Simulation summary

## SnTaS2Se2 (space group P3m1)
PBE+D3(BJ) results
volumetric mass density: 6.722 g/cm^3
average nearest-neighbor distance: 2.582 Å
cell parameter a: 3.497 Å
c lattice constant: 12.17 Å
⟨d⟩ from the Sn site to its 6 NNs: 2.647 Å

## YTlSSe (space group R3m)
PBE results
volumetric mass density: 5.991 g/cm^3
average nearest-neighbor distance: 2.919 Å
cell parameter a: 4.110 Å
c lattice constant: 22.98 Å
⟨d⟩ from the Y site to its 6 NNs: 2.827 Å

## Pb4Ge2Se4TeS (space group Amm2)
PBEsol results
volumetric mass density: 7.399 g/cm^3
average nearest-neighbor distance: 2.803 Å
cell parameter a: 5.992 Å
lattice parameter b: 5.995 Å
c lattice constant: 18.11 Å
⟨d⟩ from the Ge site to its 6 NNs: 2.950 Å

## Hf2PbBaO6 (space group Pmm2)
PBEsol results
volumetric mass density: 9.324 g/cm^3
average nearest-neighbor distance: 2.180 Å
cell parameter a: 4.139 Å
lattice parameter b: 8.266 Å
c lattice constant: 4.151 Å
⟨d⟩ from the Hf site to its 6 NNs: 2.074 Å